| compound | space group | method | Re(ε) at 633 nm | ε″(633 nm) |
|---|---|---|---|---|
| yttrium palladium arsenide Y₂Pd₆As₃ | P-62m | r²SCAN | -0.07 | 19 |
| Ca-Ag-Au-Ga compound Ca₂AgAu₃Ga₄ | P-4m2 | r²SCAN | -13 | 19 |
| yttrium nickel antimonide Y₂NiSb₂ | P6₃/mmc | r²SCAN | 8.5 | 16 |
| Mg-Ir compound Mg₁₃Ir | C2/m | r²SCAN | -23 | 22 |
| Zr₃SiO | Cmcm | r²SCAN | 3.3 | 20 |
| AcAu3Si | I4mm | r²SCAN | -18 | 15 |
| tantalum copper silicide Ta₂CuSi | Amm2 | r²SCAN | 2.1 | 22 |
| Sr-Au-Al compound SrAuAl₂ | Cmcm | r²SCAN | -0.65 | 13 |
| Y2PtZn | P21/m | r²SCAN | -7.2 | 12 |
| cubic VPbO₃ | Pm-3m | r²SCAN+U | 7.4 | 1.6 |
| Sc2CBi | P63/mmc | r²SCAN | 3.7 | 14 |
| zirconium ruthenium carbide Zr₂Ru₆C | Fm-3m | r²SCAN | 8.9 | 19 |
| nickel platinum antimonide Ni₂PtSb₆ | P-31m | r²SCAN | 1.4 | 45 |
| calcium magnesium antimonide Ca₃Mg₂Sb₄ | C2/m | r²SCAN+rVV10 | 14 | 4.2 |
| Ti3Pd12Al | P4/mmm | r²SCAN | -1.8 | 49 |
| Sr-La-Au compound SrLaAu₂ | Amm2 | r²SCAN | -6.0 | 8.1 |
| neodymium platinum germanide NdPt₄Ge₁₂ | Im-3 | r²SCAN | 2.2 | 16 |
| strontium calcium tin nitride Sr₃Ca₄Sn₃N₂ | Cmmm | r²SCAN | 7.0 | 10 |
| Y-Pt-Au compound Y₄Pt₃Au | Pmm2 | r²SCAN | -1.7 | 9.0 |
| yttrium tin carbide Y₇Sn₃C₂ | I4/mmm | r²SCAN | 7.8 | 17 |
| Mo-Cu-Al compound Mo₂CuAl₅ | P4/mmm | r²SCAN | 21 | 18 |
| Hf-Ta-Al compound Hf₂TaAl | P4/mmm | r²SCAN | 4.9 | 17 |
| Y2Ir2Ag | Immm | r²SCAN | 0.00 | 17 |
| iron germanide Fe₃Ge | Fm-3m | r²SCAN | -5.7 | 25 |
| vanadium gallium arsenide V₆GaAs | Pm-3 | r²SCAN | 1.4 | 32 |
| PdRh3Te8 | C2/m | r²SCAN+rVV10 | -2.5 | 22 |
| palladium silver phosphide Pd₆Ag₂P | Fm-3m | r²SCAN | -7.0 | 14 |
| niobium silver gallium carbide Nb₄AgGaC₂ | P-6m2 | r²SCAN | 0.98 | 16 |
| scandium iridium silicide Sc₂IrSi₂ | C2/m | r²SCAN | 6.6 | 16 |
| Sc-V-Ru compound Sc₃VRu₄ | P4/mmm | r²SCAN | 3.4 | 25 |
| Zn-Al compound Zn₁₇Al₂ | R-3m | r²SCAN | -37 | 28 |
| Au-Sn compound AuSn₂ | R-3m | r²SCAN | -28 | 22 |